First-principles data

| compound | space group | system | method | remark | result |
|---|---|---|---|---|---|
| GaN | P63mc | S on N's site at the threading mixed (a+c) dislocation, Burgers vector 1/3⟨11-23⟩, line along [0001], glide plane (1-100), lowest core structure found, one defect per 10.4 Å of line | r²SCAN | this method missed its lab check in Si; may not be converged with the cell's size; the clean core glided as it trapped holes | defect–dislocation binding energy at EF = EV + 0.5 eV, positive for attraction 1.92 eV; defect–dislocation binding energy at EF = EV + 1.99 eV, positive for attraction 2.88 eV |
| Si | Fd3̄m | aluminum interstitial at the extrinsic Frank partial, Burgers vector 1/3⟨111⟩, line along ⟨110⟩, fault plane (111), core structure: 5/7 ring, with every atom fourfold, one defect per 15.4 Å of line | dielectric-dependent r2SCAN hybrid on r2SCAN geometries | the same calculation in r2SCAN missed its lab check | defect–dislocation binding energy at midgap EF, q = -1 at the core and q = +1 in the bulk, positive for attraction 1.58 eV |
| Mo | Im3̄m | Mo-site Mn impurity at the screw dislocation (b = 1/2⟨111⟩), Burgers vector b = 1/2⟨111⟩, ξ = ⟨111⟩, linear defect density of 1 per 8.1 Å | r2SCAN on PBEsol geometries | this method missed its lab check in other metals | binding energy to the dislocation (positive = attractive) 0.37 eV |
| AlN | P6₃mc | vacancy on the N site at an a+c threading mixed dislocation (TMD), b = 1/3⟨11-23⟩, line direction [0001], slip plane (11̄00), lowest-energy core found, one defect every 10.0 Å along the line | r²SCAN | this method missed its lab check in Si; may not be converged with the cell's size | defect–dislocation binding energy at EF = EV + 0.9 eV, positive for attraction 3.75 eV; defect–dislocation binding energy at EF = EV + 3.58 eV, positive for attraction 4.27 eV |
| GaAs | F-43m | Si on As's site at the As core of the 90° Shockley partial, Burgers vector 1/6⟨112⟩, line along ⟨110⟩, glide plane (111), core structure: glide set, with the double-period reconstruction, one defect per 16.0 Å of line | HSE06 on r2SCAN geometries | the same calculation in r2SCAN missed its lab check in Si; includes the potential of a charged line, which depends on the cell | defect–dislocation binding energy at EF = EV + 0.25 eV, positive for attraction 0.94 eV; defect–dislocation binding energy at EF = EV + 1.11 eV, positive for attraction 0.94 eV |
| CSi | P6₃mc | Ni interstitial at the Si-core 30° basal Shockley partial dislocation, 4H polytype, Burgers vector 1/3⟨1-100⟩, line along ⟨11-20⟩, glide plane (0001), core structure: glide set, with its core atoms paired along the line, one defect per 12.3 Å of line | r²SCAN | this method missed its lab check in Si | defect–dislocation binding energy at EF = EV + 0.44 eV, positive for attraction 1.69 eV; defect–dislocation binding energy at EF = EV + 2.44 eV, positive for attraction 1.12 eV |
| W | Im-3m | interstitial F at the 1/2⟨111⟩ screw dislocation, Burgers vector 1/2⟨111⟩, line along ⟨111⟩, one defect per 8.2 Å of line | r2SCAN on PBEsol geometries | this method missed its lab check | binding energy to the dislocation (positive = attractive) 1.52 eV |
| Cu | Fm3̄m | F on an interstitial site at the 90° (edge) 1/2⟨110⟩ dislocation, b = 1/2⟨110⟩, ξ ∥ ⟨112⟩, (111) glide plane, defect repeated periodically every 8.7 Å along the line | RPBE on PBEsol geometries | the same calculation in r2SCAN missed its lab check | binding energy to the dislocation (positive = attractive) 0.98 eV |
| Rh | Fm3̄m | Nb solute substituting for Rh at the 60° dislocation with Burgers vector 1/2⟨110⟩, b = 1/2⟨110⟩, ξ ∥ ⟨110⟩, (111) glide plane, defect repeated periodically every 8.0 Å along the line | PBEsol | the same calculation in r2SCAN missed its lab check in other metals | binding energy to the dislocation (positive = attractive) 0.42 eV |
| Ge | Fd3̄m | Ge vacancy at the core of a Lomer edge dislocation, Burgers vector 1/2⟨110⟩, line along ⟨110⟩, glide plane (001), core structure: 5/7 ring, one defect per 16.1 Å of line | HSE06 on r2SCAN geometries | the same calculation in r2SCAN missed its lab check in Si; an electronic state is unsure; the crystal between the cell's cores is strongly sheared | defect–dislocation binding energy at EF = EV + 0.05 eV, positive for attraction 1.49 eV; defect–dislocation binding energy at EF = EV + 0.14 eV, positive for attraction 1.49 eV |
| Ru | P63/mmc | Zn on Ru's site at the basal ⟨a⟩ edge dislocation, Burgers vector 1/3⟨11-20⟩, line along ⟨1-100⟩, glide plane (0001), one defect per 9.3 Å of line | PBEsol | the same calculation in r2SCAN missed its lab check in other metals | binding energy to the dislocation (positive = attractive) 1.09 eV |
| Co | P6₃/mmc | Nb substituting for Co at the basal ⟨a⟩ edge dislocation, 1/3⟨11-20⟩(0001) slip system, line direction ξ = ⟨1-100⟩, 1 defect per 8.7 Å of line length | RPBE | the same calculation in r2SCAN missed its lab check in other metals | binding energy to the dislocation (positive = attractive) 0.41 eV |
| Ir | Fm-3m | Sc on Ir's site at the 1/2⟨110⟩ edge dislocation, Burgers vector 1/2⟨110⟩, line along ⟨112⟩, glide plane (111), one defect per 9.4 Å of line | RPBE on PBEsol geometries | the same calculation in r2SCAN missed its lab check in other metals | binding energy to the dislocation (positive = attractive) 0.94 eV |